Co2NiGa3 (P4/mmm) (-0.5% biaxial strain in the (001) plane) was studied in PBEsol, where its cell volume per atom equals 11.7 A^3/atom. Within MACE-MPA-0 (machine-learned potential), Mn₃CoIn₄ (P4/mmm, tetragonal) (remark: without LO-TO splitting) is found to have a highest phonon wavenumber at q = 0 (without LO–TO splitting) of 175 cm-1. Within PET-OMat-S (machine-learned potential), Pd₃Se₄ (Fd3̄m, cubic) (on the lattice of Mn3Se4) is found to have a G_VRH of 19.81 GPa, a VRH Young's modulus of 54.20 GPa, an elastic stiffness constant C11 of 91.06 GPa, an elastic stiffness constant C12 of 56.98 GPa, an elastic stiffness constant C44 of 21.91 GPa and a ν_VRH of 0.368. Ca₂CPNIBr (Pm, monoclinic) was studied in vdW-DF-C09 (remark: doubtful: it includes the strain energy of another functional's geometry), where its formation enthalpy equals -1.31 eV per atom. Zr₂TaMn₃ (P4/mmm, tetragonal) (+1.6% uniaxial strain along [001], other dimensions held) was studied in r2SCAN, where its D(E) averaged from about 0.2 eV below to about 0.2 eV above EF equals 1.148 states/eV per atom and its highest spin magnetic moment among all atomic sites equals 3.064 Bohr magnetons. Within PBEsol, MgSiO₃ (Pbca, orthorhombic) (+4.5% shear strain between [010] and [001]) is found to have an εs of 7.4. Measurements on unstrained MgSiO3 (enstatite, Pbca) find a static permittivity of 8 (typical rounded value, at MHz to GHz). Within rev-vdW-DF2, AsSe (P2₁/c, monoclinic) is found to have a directionally averaged hole effective mass (harmonic mean) of 0.737 m_0. Within r2SCAN, Ti₃InN (Pm3̄m, cubic) (+1% biaxial strain in the (001) plane) is found to have a strain energy of -1.658 meV per atom and a half-trace of the in-plane stress tensor (compression negative) of -0.365 GPa. Within PBEsol+D3(BJ), MgLa₃N (Pmmm, orthorhombic) (-3% biaxial strain in the (010) plane) is found to have a D(E) averaged from about 0.2 eV below to about 0.2 eV above EF of 1.049 states/eV per atom. Within r2SCAN+D3(BJ), C₆H₁₆CoN₁₀O₈ (P1̄, triclinic) (+3.6% biaxial strain in the (001) plane) is found to have a magnetic moment of 0.07 μB per atom. Within WC, Cr₅Al (C2/m, monoclinic) (remark: doubtful: it includes the strain energy of another functional's geometry) is found to have a formation enthalpy of -0.01 eV per atom. Zr4Ni7Ge6 (Im-3m) was studied in r2SCAN, where its D(E) averaged from about 0.4 eV below to about 0.4 eV above EF equals 0.752 states/eV per atom. AgC5N6H3 (P21/c) (+2.4% uniaxial strain along [001], other dimensions held) was studied in PBEsol, where its lowest ω_opt(Γ) (< 0 if imaginary) equals 21.21 cm-1, its average high-frequency dielectric constant equals 3.801 and its directionally averaged long-wavelength refractive index equals 1.950. Within MACE-MPA-0 (machine-learned potential), Pt2CoAl3 (P4/mmm) (remark: without LO-TO splitting) is found to have a highest phonon wavenumber at q = 0 (without LO–TO splitting) of 319 cm-1. Within r2SCAN, Sn₄AtI₇ (Cm, monoclinic) (remark: doubtful: it includes the strain energy of another functional's geometry) is found to have a formation enthalpy of -0.69 eV per atom. Within r2SCAN+rVV10, Ta2WVTe8 (P3m1) (+1.6% biaxial strain in the (0001) plane) (remark: doubtful: the cells may be in different spin or electronic states, so their differences needn't come from the stated change) is found to have a D(E) averaged from about 0.4 eV below to about 0.4 eV above EF of 0.468 states/eV per atom, a spin polarisation in the vicinity of the Fermi level of 12.34 % and a strain energy of 5.680 meV per atom.